According to hybrid DFT (HSE06), polar orthorhombic (Pca21) ZrO2 with Y on 6.25% of the cation sites and Mo on 3.12% of the cation sites (stress-free, one quasi-random Zr29Y2MoO64 cell, single domain, axis 1 the long one and 3 along the polarization as counted from fluorite) (remark: not checked against measurements) has an elastic modulus C44 of 81 GPa, an elastic modulus C55 of 65 GPa and an elastic modulus C66 of 104 GPa.
At the HSE06 ΔSCF on r²SCAN+rVV10 geometries level, an N atom (bonded to 2 C and Si; accepting an H bond from O) of intact adsorbed SiH2(NEt2)2 on (-111)-oriented monoclinic ZrO2 after surface hydroxylation (4.5 × 10¹⁴ OH/cm² in bridging sites) (adsorbed at an areal density of 0.75/nm²) (remark: not checked against measurements; a bond of the surface opens) shows a N 1s XPS binding-energy shift relative to N bonded to 2 C and Si in gaseous bis(diethylamino)silane (BDEAS) of -0.65 eV.
At the r²SCAN+rVV10//rev-vdW-DF2 level, the reaction Mo(PhEt)2* → Mo(cyclo[C(CHCH3)CHCHCHCHCH])(PhEt)* + H* on Mo(321) precovered with 7.8 O per nm² (1.67 nm² cell, PhEt: ethylbenzene) (remark: the same calculation in rev-vdW-DF2 missed its lab check on clean surfaces' barriers) shows an apparent activation energy relative to the gas-phase reactant of -2.52 eV.
At the DD-RSH-CAM level, interstitial Mn in Al8SbAs7 in F-43m (an ordered alloy) shows a shortest Mn–As bond length, q = +2 of 2.55 Å and a shortest Mn–As bond length, q = +1 of 2.54 Å.
At the r²SCAN+rVV10 level, a supported Co2 cluster on SiO2(101) in the α-cristobalite phase (NH2 density 4.9 nm⁻²) (adsorbed without reacting with the surface) (remark: this method missed its lab check; may include a change of the surface itself; rests on an intact structure that is metastable against reacting with the surface; the surface is metastable, as it has a lower form) shows a total energy difference, heaped or upright configuration minus flat-lying configuration of -0.03 eV.
According to hybrid DFT (HSE06), the Ti–C complex (Ti_Al–C_N) in aluminum nitride (charge +1, spin 1/2, about C3v symmetry, nucleus: Ti with 3 N at 1.92 Å and 1 C at 1.97 Å, part of the defect, 1.97 Å from the atom with the most spin) (remark: transition-metal guests' couplings missed their lab check; much of the isotropic part may be the PAW potential's error; the orbital term is left out, and may be large) has a principal value of A(⁴⁷Ti) with the smallest magnitude of -88.0 MHz, an intermediate-magnitude principal value of the ⁴⁷Ti hyperfine tensor of -88.0 MHz, a ⁴⁷Ti principal hyperfine coupling constant (largest in magnitude) of -112 MHz and an a_iso^core(⁴⁷Ti) of 9.06 MHz.
According to DFT (r2SCAN), a Zn atom (bonded to 4 O; 3.62 Å from the defect) at an O vacancy (charge +2; the missing O was bonded to 1 In and 3 Zn; nearest metals Zn at 2.1 Å, Zn at 2.1 Å, In at 2.5 Å, Zn at 2.8 Å and In at 3.3 Å) in non-crystalline In-Zn oxide of metal composition In:Zn = 1:3 (remark: such values missed their lab check; a learned potential made the glass) has a ⁶⁷Zn C_Q of 26.2 MHz and an electric-field-gradient (EFG) asymmetry η of 0.31.
According to PBEsol on rescaled r²SCAN geometries, interstitial O paired with F sitting off-centre in the Ru vacancy in ruthenium monoaluminide in Pm-3m, No. 221 (CsCl prototype, 108-site cell, d = 2.50 Å, non-overlapping host neighbour shells, F neighbours: 2 Al + 1 Ru, O neighbours: 2 Al + 1 Ru) (remark: not checked against measurements; may include binding to the vacancy beside F) has an E_b (positive if bound) of 1.178 eV.
At the ωB97M-V/SMD//B3LYP-D4 level, the aqueous cleavage of the Si-O bond of SiF3-OAl(OH)2(H2O) (a cluster model of a silicate of Al) by HF2⁻ (3 further explicit waters, etchant at 1 mol/L, a second alternative to the lowest path found, associative path) (remark: this method missed its lab check; the metal has fewer neighbors than in many solids, so may react far more easily than its film; the metal may hold too few waters; forms with a further bridge, which can be much lower, were left out) shows a Gibbs free energy barrier at 25 °C (largest rise from the reactants or any preceding minimum) of 58.0 kJ/mol.
According to HSE06 on r²SCAN geometries, a Zn atom (bonded to 4 O; 2.00 Å from the defect) at an O vacancy (charge +2; the missing O was bonded to 1 In and 3 Zn; nearest metals Zn at 2.0 Å, Zn at 2.0 Å, In at 2.4 Å, Zn at 2.5 Å and Zn at 2.9 Å) in amorphous In-Ga-Zn oxide (In:Ga:Zn = 1:3:6) (remark: such values missed their lab check; a learned potential made the glass) has a ⁶⁷Zn C_Q of -21.0 MHz.
According to ωB97M-V//ωB97X-D3(BJ), the ligand-exchange pathway from HfF4 + SiH(CH3)3 to HfHF3 + SiF(CH3)3 in the gas phase has a ratio of the Eckart tunneling-corrected to the uncorrected rate constant for the highest TS at 100 °C of 1, a ratio of the Eckart tunneling-corrected to the uncorrected rate constant for the highest TS at 200 °C of 1, a ratio of the Eckart tunneling-corrected to the uncorrected rate constant for the highest TS at 300 °C of 1 and a ratio of the Eckart tunneling-corrected to the uncorrected rate constant for the highest TS at 400 °C of 1.
According to TASK on r²SCAN geometries, GaAlAs2:Mg (P-4m2, [Mg] = 6.8×10²⁰ cm⁻³, 6.25% of Ga sites) (non-SOC calculation, ordered alloy host at its undoped r2SCAN lattice constants, periodic neutral impurity array) (remark: the same calculation in HSE06 missed its lab check) has a m_opt,c of the pristine host under rigid-band hole doping to the same carrier concentration of 0.475 mₑ and an optical mass m*_opt normal to c (undoped host, rigid bands, same hole concentration) of 0.480 mₑ.
According to LAK on r²SCAN geometries, an O atom (bonded to 1 In and 2 Ga; 3.96 Å from the defect) at interstitial H (charge +1; as a hydroxyl; nearest metals Ga at 2.6 Å, In at 2.7 Å, In at 2.8 Å, In at 2.8 Å and Ga at 3.1 Å) in amorphous In-Ga oxide (In:Ga = 2:1) (remark: such values missed their lab check; a learned potential made the glass) has a ¹⁷O C_Q of 2.92 MHz.
According to DD-PBE0 on HSE06 geometries, the Si–B complex (Si_Hf–B_Si) in zircon-type hafnium silicate (charge 0, spin 1/2, about C1 symmetry, nucleus: O with 1 Si at 1.59 Å and 1 Hf at 2.00 Å, 2.12 Å from the atom with the most spin) (remark: a lower, rearranged state exists) has a ¹⁷O isotropic hyperfine coupling constant of -81.5 MHz, a ¹⁷O anisotropic hfi parameter (A∥ − a)/2 of -40.4 MHz, a C_Q(¹⁷O) of 3.69 MHz and a net spin within the atom's Voronoi cell of 0.233 electrons.
According to HSE06 ΔSCF on r²SCAN geometries, a Zn atom (neighbours O at 1.91, 1.93, 1.93 and 2.04 Å; nearest metal In at 2.76 Å) in non-crystalline In-Zn oxide of metal composition In:Zn = 5:1 (quenched sample no. 4, free of defects) (remark: not checked against measurements; a learned potential made the glass) has a zinc 2p core-level binding energy minus its mean value in the film without defects of -0.02 eV.
According to HSE06 on r²SCAN geometries, an O atom (bonded to 4 In at 2.10 to 2.23 Å) in amorphous In2O3 (defect-free, quenched sample 7) (remark: such values missed their lab check; a learned potential made the glass) has a ¹⁷O C_Q of 4.75 MHz.
According to DFT (r2SCAN), Ag substituting for Zr (Ag_Zr) in PZT 50/50 in R3m (remark: this charge state isn't settled) has a Bader charge of the Ag atom in charge state -1 of 1.22 e.
At the r²SCAN-D4/SMD//B3LYP-D4 level, wet-chemical Ge-Si bond oxidation in SiGe (GeH2(SiH3)-SiH3 cluster) by aqueous H2O2 containing HCl (microsolvated by 3 additional waters, 1 M etchant with its components preassociated, oxidation in a single step) (remark: this method missed its lab check; another saddle is lower in this method; ωB97M-V's barriers for Ge and SiGe are far above those from measured etch rates) shows a Gibbs free energy barrier at 25 °C (largest rise from the reactants or any preceding minimum) of 99.5 kJ/mol and a lg(k/s⁻¹) per bond from Eyring theory at 25 °C and c(preassociated etchant) = 1 mol/L of -4.6.
At the hybrid DFT (HSE06) level, the O–N complex (O_As–N_As) in gallium arsenide (charge 0, spin 1/2, about Cs symmetry, nucleus: As with 4 Ga at 2.44 to 2.55 Å, 2.55 Å from the atom with the most spin, mean of 2 alike) (remark: this charge is never the stable one) shows a ⁷⁵As nuclear quadrupole coupling constant of 27.4 MHz, an EFG asymmetry (V_xx − V_yy)/V_zz of 0.78, a net spin within the atom's Voronoi cell of 0.074 electrons, an integrated s spin density inside the atomic PAW sphere of 0.007 electrons, a PAW-sphere p spin population of the atom of 0.032 electrons and a d contribution to the site's PAW-sphere spin magnetisation of 0.001 electrons.
According to RPBE//rev-vdW-DF2, adsorbed SiH2Cl2 on NiSi(111) (mixed Ni/Si termination, Ni precoverage 7.8 nm⁻²) (in-plane cell area 1.16 nm²) (remark: the same calculation in rev-vdW-DF2 missed its lab check on clean surfaces; a pose with a barely broken bond is lower; an adsorbed state may be short-lived; it may split as it lands; it binds differently on the clean surface) has an adsorption energy penalty vs. the clean surface (positive = weaker binding) of -1.12 eV.
According to r²SCAN on r²SCAN+rVV10 geometries, a surface Hf atom (bonded to 5 O, and to Cl of the adsorbate; 0.9 Å below the adsorbate-free surface's top heavy atom) beside intact adsorbed TaCl5 on HfO2(001) (monoclinic, clean surface) (adsorbed at an areal density of 0.95/nm²) (remark: the surface is metastable, as it has a lower form; at best metastable, as a reacted form is lower) has a ground-state Bader charge of Hf of 2.59 e and a Q_Bader of Hf (final state, incl. core-hole charge) of 2.72 e.
At the TASK level, O interstitial near the amorphous Al2O3/amorphous InGa3Zn2O8 interface (amorphous InGa3Zn2O8 layer, 6.9 Å away from interface 2, bonded to 2 oxygen when the charge is +2, and to 1 gallium and 2 indium when it is -2) (remark: one site in one model; shallow levels aren't counted; includes a wider rearrangement of the stack; the defect moves or rebonds away from this site; its depth differs with its charge) shows a stable charge state q at E_F = E_V (amorphous InGa3Zn2O8) of 2 e and a stable charge state with the Fermi level at the conduction band minimum of a-InGa3Zn2O8 of -2 e.
According to HSE06 on r²SCAN geometries, a Ga atom (bonded to 4 O; 3.55 Å from the defect) at an O vacancy holding one H (charge -1; as H on metal; the missing O was bonded to 3 Ga; nearest metals Ga at 1.8 Å, Ga at 1.8 Å, Ga at 2.6 Å, Ga at 3.4 Å and Ga at 3.5 Å) in non-crystalline In-Ga oxide of metal composition In:Ga = 1:5 (remark: such values missed their lab check; a learned potential made the glass; metals trap two of the electrons, and in HSE06 such forms are almost never as stable as charge +1; includes a lasting rearrangement of the glass) has a ⁷¹Ga quadrupolar coupling constant C_Q of 18.3 MHz.
At the RPBE//rev-vdW-DF2 level, splitting of chemisorbed CHNH2 into adsorbed CNH2 and a hydrogen adatom on Si-terminated Mo5Si3(110) shows a barrier height from the adsorbed reactant to the transition state of 0.55 eV.